compound & symmetry & system & theory & remark & result & measured \\
\hline
monoclinic Ba2SrWSe6 & C2/m & - & hybrid DFT (HSE06) & - & V/N 30.3 Å^3/atom & - \\
monoclinic SrGeP2O8 & C2/m & - & DFT-PBEsol & - & E_form -2.45 eV atom⁻¹ & - \\
monoclinic NaHO & - & - & DFT (LDA) & - & E_form -1.56 eV atom⁻¹ & NaHO (α, Cmcm): formation enthalpy = -426.6 kJ/mol (298 K) \\
tetragonal K2HgSiTe4 & I-42m & +1.5% uniaxial strain along [001] & PBE0 & - & calculated band gap 2.27 eV & - \\
monoclinic C2CdN2Se2 & P21/c & - & r2SCAN+D3(BJ) & - & E_form 0.20 eV atom⁻¹ & - \\
orthorhombic VCo4Ga3 & Cmmm & Cmmm order with 42% unlike pairs & DFT (r2SCAN) & - & E_form -0.25 eV atom⁻¹ & - \\
cubic Cr3Sn & Pm-3n & - & DFT (r2SCAN) & - & B_0 215 GPa & - \\
orthorhombic Pd4Ag5 & Immm & +3% biaxial strain in the (100) plane & DFT (r2SCAN) & - & average DOS within approximately ±0.2 eV of the Fermi level 0.430 states/eV per atom; average in-plane stress (σ_xx + σ_yy)/2 (tensile > 0) 5.817 GPa & - \\
orthorhombic SnBe3S3Se & Pmm2 & - & DFT (r2SCAN) & - & hole effective mass (harmonic mean over directions) 0.509 mₑ & - \\
MoCr2C & Cmcm & +1.5% uniaxial strain along [100], other dimensions held & DFT (r2SCAN) & - & average DOS within approximately ±0.2 eV of the Fermi level 0.714 states/eV per atom; strain energy per atom 3.745 meV atom⁻¹; uniaxial stress (+ tensile, − compressive) 7.645 GPa & - \\
orthorhombic Ti4Si3O & Cmmm & - & DFT (r2SCAN) & - & mass density 4.096 g/cm³; mean distance to the closest neighbouring atom 2.346 Å; length of lattice vector a 7.233 Å; b 10.03 Å; lattice constant c 3.262 Å; mean distance d_avg of the 6 nearest atoms from the Si site 2.530 Å & - \\
Pt2In & P63/mmc & at 15 GPa & hybrid DFT (HSE06) & - & average DOS within approximately ±0.2 eV of the Fermi level 0.193 states/eV per atom & - \\
La4InGa3O12 & P-1 & - & DFT-PBEsol & - & m_e* 0.53 mₑ & - \\
Cs2TaOBr5 & I4mm & on the lattice of Cs2TaOCl5 & TASK & - & hole effective mass (harmonic mean over directions) 1.262 mₑ & - \\
rhombohedral Sn2Zn5Se2Te5 & R3m & - & DFT-PBEsol & - & V/N 30.0 Å^3/atom & - \\
monoclinic RbKCuP & P21/m & - & PET-OMat-S (machine-learned potential) & - & B_0 20 GPa & - \\
rhombohedral IrAlF6 & R-3 & - & SevenNet-0 (machine-learned potential) & without LO-TO splitting & highest optical phonon frequency at Γ 605 cm⁻¹ & - \\
tetragonal Pt4Ni3Ga & I4/mmm & - & MACE-MPA-0 (machine-learned potential) & - & E_form -0.26 eV atom⁻¹ & - \\
thortveitite-type magnesium pyroarsenate & - & +1% uniaxial strain along [010] & DFT (r2SCAN) & - & threshold energy for strong absorption (10 per micrometer) 5.453 eV; R at 589 nm 7.742 %; index of refraction at 589 nm 1.771; k at 589 nm 0.000; index of refraction at 193 nm 1.995; k at 193 nm 0.410 & - \\
trigonal Cs2NaMnH6 & P-3m1 & -3% biaxial strain in the (0001) plane & B1WC & - & max. atomic spin moment m_s 2.111 μB & - \\
monoclinic C2H12Ga2N2 & P21/c & - & rVV10 & - & m_e* 1.00 mₑ & - \\
orthorhombic SnTe (tin telluride) & Pnma & +1.6% biaxial strain in the (100) plane & r2SCAN+rVV10 & - & length of lattice vector a 12.18 Å; b 4.497 Å; lattice constant c 4.853 Å; mass density 6.153 g/cm³; mean distance to the closest neighbouring atom 2.951 Å; distance from tellurium to the closest atom in its first coordination shell 2.951 Å & unstrained SnTe (cubic, Fm-3m): density = 6.45 g/cm³ \\
trigonal LaYSiN2O2 & P3m1 & - & SevenNet-0 (machine-learned potential) & - & elastic stiffness coefficient c11 129.1 GPa; elastic stiffness coefficient c12 70.70 GPa; elastic stiffness coefficient c13 65.24 GPa; elastic stiffness coefficient c33 199.8 GPa; elastic stiffness coefficient c44 -17.64 GPa & - \\
SrBiFeTiO6 & R3 & - & PET-OMat-S (machine-learned potential) & not the ground state & V/N 12.8 Å^3/atom & - \\